formula & space group & case & method & result \\
\hline
AgIrBa₂C & P4/mmm, No. 123 & - & MACE-MPA-0 (machine-learned potential) & formation enthalpy -0.17 eV atom⁻¹ \\
AlNaSe₂O₈ & C2/m, No. 12 & - & DFT (PBEsol) & conduction-band effective mass 0.56 m_e \\
HgAg₂GeSSe₃ & Cm, No. 8 & +1% biaxial strain in the (001) plane & DFT (r2SCAN) & mean atomic volume 25.7 Å³/atom \\
Ni₅SbTe₂ & I4/mmm, No. 139 & - & SOGGA & computed VBM–CBM gap 0.00 eV \\